| Crystal | Symmetry | Theory | Remark | Result |
|---|---|---|---|---|
| Zn3WN4 | I-42m | HISS | doubtful | hole eff. mass (directional harmonic avg.) 1.566 m0 |
| Cu2ZnI4 | P-42m | GFN1-xTB (tight binding) | - | hole eff. mass (directional harmonic avg.) 1.044 m0; Hill-averaged shear modulus G_H 12.42 GPa; Hill-averaged Young's modulus 31.90 GPa; c11 34.62 GPa; c12 18.90 GPa; c13 19.38 GPa |
| Cs2Mg2Si2O7 | P-31m | LAK | doubtful | hole eff. mass (directional harmonic avg.) 1.847 m0 |
| GeSi3 | P-3m1 | PBEsol | doubtful: the gap is so narrow that the bands may be inverted | hole eff. mass (directional harmonic avg.) 0.203 m0 |
| Na2AgPO4 | I-42m | r²SCAN | - | hole eff. mass (directional harmonic avg.) 1.712 m0 |
| CaB2HfO6 | R-3c | AM05 | - | hole eff. mass (directional harmonic avg.) 2.045 m0 |
| Ca2MgS3 | P-3m1 | HLE17 | - | hole eff. mass (directional harmonic avg.) 0.668 m0 |
| K4InI3Br2 | C2/m | GAM | doubtful | hole eff. mass (directional harmonic avg.) 0.600 m0 |